{"formula": "Al3N2P", "sg": "Cm, monoclinic", "case": "neutral P vacancy (site 2 of 2), 36 atoms/cell", "xc": "revPBE0", "calculated widest DOS gap near the Fermi level EF [eV]": 1.589, "calculated HOMO-LUMO gap [eV]": 1.589, "net spin magnetic moment per cell [Bohr magnetons]": 1, "maximum atom-resolved spin moment [Bohr magnetons]": 0.085}
{"formula": "YGe2TaO8", "sg": "I-4m2, tetragonal", "case": "neutral O vacancy (site 1 of 2), 36 atoms/cell", "xc": "HSE06@PBE", "calculated widest DOS gap near the Fermi level EF [eV]": 3.815, "calculated HOMO-LUMO gap [eV]": 3.815}
{"formula": "Fr2MnCl4", "sg": "I4/mmm, tetragonal", "xc": "B1WC", "calculated widest DOS gap near the Fermi level EF [eV]": 4.773, "calculated HOMO-LUMO gap [eV]": 4.773, "maximum atom-resolved spin moment [Bohr magnetons]": 4.501}
{"formula": "FeAl2", "sg": "Fddd, orthorhombic", "case": "neutral Fe vacancy, 48 atoms/cell", "xc": "B1WC", "calculated widest DOS gap near the Fermi level EF [eV]": 0.216, "calculated HOMO-LUMO gap [eV]": 0.216}
{"formula": "ZnInAlTe4", "sg": "I-4, tetragonal", "case": "Tl replacing In, 1-in-8 replacement", "xc": "PBEsol", "calculated widest DOS gap near the Fermi level EF [eV]": 0.715, "calculated HOMO-LUMO gap [eV]": 0.715}
{"formula": "MgCu2SiSe4", "sg": "Pmn21", "case": "Au substituting for Si, 1 in 4", "xc": "HSE06", "calculated widest DOS gap near the Fermi level EF [eV]": 1.577, "calculated HOMO-LUMO gap [eV]": 0.000}
{"formula": "ordered CdSe0.5Te0.5", "sg": "Cm, monoclinic", "case": "As replacing Te (site 3 of 4), 12.5% As doping", "xc": "HSE06", "calculated widest DOS gap near the Fermi level EF [eV]": 0.863, "calculated HOMO-LUMO gap [eV]": 0.000}
{"formula": "RbNbS3", "sg": "Cm", "case": "Bi substituting for S (site 3 of 4), 1 in 18", "xc": "DD-r2SCANH", "remark": "doubtful", "calculated widest DOS gap near the Fermi level EF [eV]": 1.314}
{"formula": "NaAcPb2S4", "sg": "I4/mmm, tetragonal", "case": "Hg replacing Na, 1-in-4 replacement", "xc": "r2SCAN+rVV10", "calculated widest DOS gap near the Fermi level EF [eV]": 0.372, "calculated HOMO-LUMO gap [eV]": 0.000}
{"formula": "NaBTiO4", "sg": "I-4", "case": "Zn substituting for B, 1 in 5", "xc": "HSE06", "calculated widest DOS gap near the Fermi level EF [eV]": 5.625, "calculated HOMO-LUMO gap [eV]": 0.000, "net spin magnetic moment per cell [Bohr magnetons]": 1, "maximum atom-resolved spin moment [Bohr magnetons]": 0.120}
{"formula": "ScIn4GaN6", "sg": "Cm", "case": "C substituting for N (site 5 of 6), 1 in 18", "xc": "EV93", "calculated widest DOS gap near the Fermi level EF [eV]": 0.559, "calculated HOMO-LUMO gap [eV]": 0.559}
{"formula": "ordered Si0.5Ge0.25Sn0.25", "sg": "I212121, orthorhombic", "case": "Ga replacing Si (next to 2 Ge and 2 Si), 1-in-16 replacement", "xc": "HSE06", "calculated widest DOS gap near the Fermi level EF [eV]": 0.691, "calculated HOMO-LUMO gap [eV]": 0.000}